Calculated properties

CdZn5O6 in P3m1, on the lattice of CuZn5O6 by BLYP → calculated band gap 0.41 eV
MgPb3TeSe3 in Pm by PET-OMAD-S (machine-learned potential) → shear modulus (Hill average) 18.93 GPa, Young's modulus (Hill average) 48.58 GPa, Poisson's ratio (Hill average) 0.283, longitudinal speed of sound in a polycrystal 2.889 km/s, transverse speed of sound in a polycrystal 1.590 km/s, elastic Debye temperature 173.7 K
AgGaS2 in R-3m, constrained to the AgInS2 lattice by PBEsol → density of states within about 0.2 eV of the Fermi level 0.180 states/eV per atom, mean Fermi velocity 3.557 10⁵ m/s
SrCu2O2 in I41/amd, +1.5% biaxial strain in the (100) plane by rigid-ion Morse (force field) → energy relative to the unstrained cell 3.313 meV/atom, mean in-plane stress, positive in tension 2.482 GPa
zinc-blende BeS in F-43m, +1% biaxial strain in the (001) plane by PBEsol → mean electron effective mass 0.37 m_e
CaAl2P2 in P6_3/mmc by r²SCAN+D3(BJ) → volume 21.0 Å³/atom
Ag2SiSeTe2 in Cmc2_1, -0.8% (100) biaxial strain by PET-OMat-S+D3(BJ) (machine-learned potential) → energy relative to the unstrained cell 0.487 meV/atom, mean in-plane stress, positive in tension -0.328 GPa
MoZn in I4/mmm, (100) biaxial strain, ε∥ = +2%, ε⊥ = 0 by HSE06 → density of states within about 0.2 eV of the Fermi level 0.261 states/eV per atom, energy relative to the unstrained cell 13.87 meV/atom, mean in-plane stress, positive in tension 7.061 GPa